First-principles data

Hf₅MgN₆ (#12) | vdW-DF2 (remark: doubtful: it includes the strain energy of another functional's geometry) | formation energy -1.78 eV per atom
ZnNi₂La₂ (#71), (1 0 0) facet, 4.3 Å thin film | r²SCAN | work function 2.80 eV